r2SCAN meta-GGA run on Sb substituting for Si at the (113) twin boundary in C54 TiSi2, substituting for Si 1.6 Å from the boundary plane, one solute atom per 0.72 nm², with a the shortest axis and c the longest (remark: not checked against measurements) finished: solute binding energy relative to a substitutional site in bulk TiSi2, negative if bound = 0.22 eV
RPBE run on Cl substituting for Ti at the coincidence interface of C54 TiSi2(001) with bcc Ta(110), one solute atom per 1.18 nm², matched at 6:15 surface cells, rotated by 10.7°, Ta strained by 1.6% and 0.2%, with a the shortest axis and c the longest (remark: not checked against measurements; an idealized interface, with no sites tried inside the Ta) finished: min E_seg vs. substitutional solute in bulk TiSi2 (E_seg < 0: segregation favored) = -3.44 eV
r2SCAN meta-GGA run on Ti substituting for Si at the metastable form of the coincidence interface of C54 TiSi2(001) with N-terminated wurtzite AlN(000-1), substituting for Si 0.8 Å from the interface plane, one antisite atom per 0.79 nm², matched at 4:9 surface cells, rotated by 0.1°, AlN strained by 2.5% and 1.9%, with a the shortest axis and c the longest (remark: not checked against measurements; an idealized interface, with no sites tried inside the AlN; the clean interface may be only metastable) finished: solute binding energy relative to a substitutional site in bulk TiSi2, negative if bound = -1.14 eV
DFT (PBEsol) run on Al substituting for Si at the coincidence interface of C54 TiSi2(001) with Si-terminated 3C-SiC(111), a single solute atom per 0.59 nm², 3:7 in-plane cell ratio, misoriented by 10.7°, SiC strained 1.6%/1%, shortest axis taken as a and longest as c (remark: not checked against measurements; an idealized interface, with no sites tried inside the SiC) finished: min E_seg vs. substitutional solute in bulk TiSi2 (E_seg < 0: segregation favored) = -0.85 eV
rev-vdW-DF2 run on Si substituting for Ti at the coincidence interface of C54 TiSi2(001) with two sheets of graphene, one antisite atom per 0.59 nm², matched at 1:4 surface cells, rotated by 0.1°, graphene strained by -2.8% and -3.4%, with a the shortest axis and c the longest (remark: not checked against measurements; an idealized interface, with no sites tried inside the graphene; the antisite atom relaxes over 1 Å off that site) finished: min E_seg vs. substitutional solute in bulk TiSi2 (E_seg < 0: segregation favored) = -2.57 eV